the transition state of the gas-phase reaction Mo(MeCp)(CO)(NO) + B(OH)(OSiH3)2 → MoH(OB(OSiH3)2)(MeCp)(CO)(NO) (singlet path; second reactant: a molecular model of boron's hydroxyl; surface modeled: silica) was studied in ωB97X-D3(BJ), where its magnitude of the imaginary frequency equals 1305 cm-1, its C-H distance (additional bond between the two reactants) equals 1.76 Å, its C-H Mayer bond order (additional bond between the two reactants) equals 0.21 and its total Hirshfeld charge on the first reactant's atoms equals 0.19 e.

Within rev-vdW-DF2, C6H6/C54-TiSi2(111) (Si-terminated) is found to have a zero-point energy change on adsorption of 0.02 eV, a net Bader charge on the adsorbate of 0.02 e, a work function change on adsorption (one adsorbate per 1.36 nm²) of -0.26 eV and a highest harmonic wavenumber of the adsorbate of 3098 cm-1.

Within r2SCAN with HSE06 band edges, chlorine substituting for arsenic in zincblende gallium(III) arsenide (space group F-43m, No. 216) is found to have a highest stable charge of 2 e and a lowest stable charge of 0.00 e.

An O atom (bonded to 3 In and 1 Ga; 3.58 Å from the defect) at an O vacancy (charge 0; the missing O was bonded to 4 In; nearest metals In at 1.6 Å, In at 2.0 Å, In at 2.2 Å, In at 2.6 Å and Ga at 3.7 Å) in amorphous In-Ga-Zn-O (In:Ga:Zn = 4:1:1) was studied in r2SCAN (remark: not checked against measurements; a learned potential made the glass; it may ionize in a larger cell; with the core hole its sign may differ), where its initial-state O 1s binding-energy shift (relative to its element's mean in the defect-free film) equals -0.06 eV and its initial-state O 1s binding-energy shift (relative to the same atom without the defect) equals 0.06 eV.

Within r2SCAN, the Si adatom on NiSi(010) (MnP-type, Ni/Si-terminated) (ideal cut) (remark: not checked against measurements; its lowest form is Si on Ni's site plus Ni adatom; this ideal face wouldn't be stable in equilibrium) is found to have a Vineyard attempt frequency (along [100]) of 1.3 THz and a magnitude of the saddle's imaginary frequency (along [100]) of 2.0 THz.

Within r2SCAN+rVV10, O_Se in free-standing monolayer 1T-ZrSe2 is found to have a most stable charge with Fermi level in mid gap of 0.00 e.

Within r2SCAN, C on Si's site next to interstitial Cu in alpha-quartz SiO2 (space group P3221) (charge +2, C1 symmetry) is found to have a mean distance from C to 3 O neighbours (for the defect's C) of 1.285 Å and a net spin moment of 1 μB.

Within r2SCAN ΔSCF on HSE06 geometries, an O atom (bonded to 1 Si at 1.64 Å and 2 Hf at 2.19 to 2.22 Å; 4.5 Å from the defect's centre; 0.9 Å into the amorphous HfO2 from the interface) at an O vacancy (charge 0; 3.1 Å into the amorphous SiO2 from the interface) in a stack of a-HfO2/a-SiO2 stack (remark: atoms' shifts narrowly missed their lab check; one small model of the interface) is found to have a core-level O 1s binding-energy shift (relative to the same atom without the defect) of -0.03 eV.

Within ωB97M-V/SMD//B3LYP-D4, the second intermediate in the aqueous cleavage of the In-As bond of In(OH)2(H2O)-AsH2 (a cluster model of InAs) by acetic acid (3 further explicit waters, etchant at 1 mol/L, a path on which the metal first binds the new group; at this point: with the bond whole and a new group other than water on the metal) is found to have a In-As Wiberg bond order (bond to the leaving group) of 0.52, an intrinsic atomic orbital charge on the central In of 1.42 e and an intrinsic atomic orbital charge on the leaving As of 0.30 e.

Within r2SCAN-D4//PBE0-D3(BJ), the gas-phase reaction Al(MeCp)(CH3)2 → Al(MeCp)(CH3) + CH3 (remark: not checked against measurements) is found to have a reaction enthalpy at 298 K of 296.9 kJ/mol.

the dissociation of CF⁺ into C and F⁺ in the gas phase was studied in ωB97M-V//ωB97X-D3(BJ) (remark: not checked against measurements), where its dissociation energy at 0 K equals 14.07 eV.

S randomly substituted for Al in RuAl (ruthenium aluminide) (space group Pm-3m, No. 221) (11.8 per 100 lattice sites, or 24% of the Al sites) was studied in LDA on PBEsol geometries, where its density of states at the Fermi level equals 0.35 states/(eV atom).